Calculated properties

HSE06 gives stannite-type CuZn<sub>2</sub>GaS<sub>4</sub> a computed minimum direct band gap of 2.58 eV, a computed E<sub>g</sub>^SOC of 2.58 eV, a density ρ of 4.18 g cm⁻³ and an E<sub>compound</sub> − E<sub>competing</sub> phases of 2 meV per atom.

r2SCAN gives Cu2HgSnTe3Se (Cm, no. 8) a ΔH<sub>f</sub> of -0.22 eV atom⁻¹.

HSE06 gives Y2O3 (R-3) a magnetization M of 0.00 μB per atom.

r2SCAN+rVV10 predicts that silver magnesium indium selenide (AgMg<sub>2</sub>InSe<sub>4</sub>) (Pmn2<sub>1</sub>) has an incompressibility of 52 GPa.

r2SCAN+rVV10 gives lanthanum cobalt germanide (LaCoGe<sub>3</sub>) (I4mm) a magnetization M of 0.00 μB per atom.

the study of adsorption in HSE06+D4 (starting from r2SCAN's structures) gives the (0001) surface of YCu2P2 (P-3m1) (slab: large) a hydrogen adsorption energy E<sub>ads</sub> at the HSE06-D4 level of -0.44 eV.

r2SCAN predicts that the (112) surface of Co3Pd4 (C2/m) (remark: on (112), next to Co and Pd) has a r²SCAN co-adsorption energy of adjacent CH<sub>4</sub> fragments of 0.42 eV.

r2SCAN+rVV10 predicts that antifluorite Mg2Ge (Fm-3m) has a ΔH<sub>f</sub> of -0.35 eV atom⁻¹. In the lab, it shows a formation enthalpy of -114 kJ/mol.

r2SCAN gives Sr6Ca2Co5Fe3O24 (P2) a density ρ of 5.51 g cm⁻³, an E<sub>compound</sub> − E<sub>competing</sub> phases of 57 meV per atom, a cohesive energy of 5.09 eV atom⁻¹ and a total density of states (TDOS) at E<sub>F</sub> of 0.13 per eV per atom.

r2SCANh gives barium magnesium cadmium sulfide (BaMg<sub>8</sub>Cd<sub>3</sub>S<sub>12</sub>) (P1) a V/N of 24.3 Å³ per atom.

rev-vdW-DF2 gives orthorhombic PdS2 (Pbca) an energy barrier for interlayer sliding of 6.33 meV Å⁻² and a barrier height for layer gliding (at the higher-barrier gap where there are two) of 6.33 meV Å⁻².

r2SCAN gives molybdenum nitride (Mo<sub>4</sub>N<sub>3</sub>) (C2/m) a magnetization M of 0.00 μB per atom.

HSE06 with spin-orbit coupling where it matters, at 300 K predicts that CdGaSbTe (R3m) has a m*<sub>DOS</sub>,h (HSE06) of 0.24 m₀.

r2SCAN for the defects, against the other code's G0W0 band edges predicts that SnGeO4 (Cmmm) has a p-type doping limit above the G0W0 VBM of 1.35 eV and a depth of the n-type pinning level below the G₀W₀ quasiparticle CBM of -1.75 eV.

r2SCAN predicts that the (100) surface of Pd4Cu3Sb (Pmma) has a r²SCAN adsorption energy of OH of -0.22 eV, a r²SCAN adsorption energy of OOH of 3.32 eV and an adsorption energy of OH relative to that of OOH at the r²SCAN level of -3.547 eV.

r2SCAN gives EuMn2O5 (Pbam) (remark: the magnetic order is undecided) a magnetization M of 0.88 μB per atom.

r2SCAN+U ΔSCF, scaled to measurement predicts that barium monofluorophosphate (P2<sub>1</sub>/c) has an estimated E<sub>abs</sub> (Ce³⁺, lowest 4f→5d) of 4.39 eV.

r2SCAN gives v<sub>Ga</sub><sup>0</sup> in intermetallic LaRhGa<sub>3</sub> (I4mm) a vacancy-induced change in total magnetic moment of 0.00 Bohr magnetons.

HSE06 gives lithium yttrium iodide (LiYI<sub>4</sub>) (P2/m) a computed bandgap energy of 3.20 eV.

r2SCAN+D4, with faces that a learned potential relaxed and DFT didn't predicts that Sb<sub>2</sub>AsSe<sub>2</sub> (C2/m) has a formation energy of a 5 nm nanoparticle from MLIP-relaxed slabs (no DFT relaxation) of -0.089 eV atom⁻¹.

r2SCAN gives a (011)-oriented surface of palladium platinum phosphide (Pd<sub>2</sub>PtP) (Pnma) a r²SCAN adsorption energy E<sub>ads</sub> of molecularly adsorbed H<sub>2</sub>S of -0.56 eV.

optB86b-vdW gives InGe7F32 (I-43m) a density ρ of 3.24 g cm⁻³, an E<sub>compound</sub> − E<sub>competing</sub> phases of 65 meV per atom and a total density of states (TDOS) at E<sub>F</sub> of 0.54 per eV per atom.

r2SCAN predicts that intermetallic TbFeAl (Amm2) (remark: 4f moments left out) has a maximum magnetic moment on an individual atom of 2.76 Bohr magnetons, a saturation magnetisation μ_0M_s of 0.00 T, an unsigned degree of spin polarisation at E<sub>F</sub> of 0.00 % and a ferromagnetic stabilization energy relative to the lowest competing magnetic order of -63 meV per magnetic atom. When TbFeAl (MgZn2 type, P63/mmc) is measured, the saturation moment per atom is 2.15 μB.

r2SCAN predicts that a (010)-oriented surface of copper rhodium telluride (CuRhTe<sub>4</sub>) (P2<sub>1</sub>/c) has a vacuum work function of 4.67 eV.